Hf2Zr2S3O3 (Cm)
functional: DFT (PBEsol)
volume per atom: 16 Å³/atom

AgPt5(110) (P4/mmm), 5.9 Å film
functional: DFT (PBEsol)
electron work function: 5.5 eV

Al2Te3 (dialuminum tritelluride) (Cc), (010) surface, 12.7 Å film
functional: rev-vdW-DF2
E_vac − E_VBM: 5.2 eV

Ga5Cu (I4/mcm), cobalt-on-copper substitution, 1 in 4
functional: DFT (r2SCAN)
energy of substitution: -1.0 eV

AgPt2Zr (I4/mmm), iridium-on-platinum substitution, 1 in 16
functional: DFT (PBEsol)
energy of substitution: 0.7 eV

WNiSrRaO6 (F-43m), sulfur-on-oxygen substitution, 1 in 24
functional: hybrid DFT (HSE06)
remark: not the ground state; doubtful: it includes the strain energy of another functional's geometry
energy of substitution: 3.7 eV

CuNiZr4 (I422)
functional: DFT (LDA)
remark: doubtful: it includes the strain energy of another functional's geometry
heat of formation: -0.2 eV per atom

PtMgBa2O6 (Fm-3m), tin-on-magnesium substitution, 1 in 4
functional: rev-vdW-DF2
remark: doubtful: it includes the strain energy of another functional's geometry
energy of substitution: 2.0 eV

AlZn3Y4 (R-3m)
functional: HSEsol
N(E) within ~0.2 eV of EF: 0.614 states/eV per atom

Ta3B2 (P4/mbm), S substituting for B, 1 in 12
functional: r2SCAN+SOC
N(E) within ~0.4 eV of EF: 0.231 states/eV per atom

BaPdIn (C2/m), (001) surface, 22.8 Å film
functional: PET-OMat-S (machine-learned potential)
γ_surf: 0.3 J/m²

Al3Ga5N6As2 (P3m1), sulfur-on-arsenic substitution (next to 4 Ga), 1 in 6
functional: r2SCAN+SOC
N(E) within ~0.4 eV of EF: 0.074 states/eV per atom

Pt5ScP (P4/mmm), neutral platinum vacancy (12-fold site), 28-atom cell
functional: DFT (LDA)
N(E) within ~0.4 eV of EF: 0.257 states/eV per atom

WNbCu6Te8 (P-4m2), neutral copper-on-tellurium antisite defect (next to 3 Cu and 1 W), 32-atom cell, from the pure elements
functional: SevenNet-0 (machine-learned potential)
ΔEf: 2.7 eV

NaBGeO4 (I-4)
functional: SevenNet-0 (machine-learned potential)
heat of formation: -2.1 eV per atom

ScLuGe2 (Pm)
functional: PET-OMat-S (machine-learned potential)
Hill-averaged shear modulus GH: 53.65 GPa
E_Hill: 133.0 GPa
ScGe–LuGe mixing energy (Cmcm endmembers as reference): 11.97 meV atom⁻¹
Poisson's ratio (Voigt–Reuss–Hill average): 0.239
longitudinal wave speed cL in a polycrystal: 4.596 km/s
vt (polycrystal): 2.690 km/s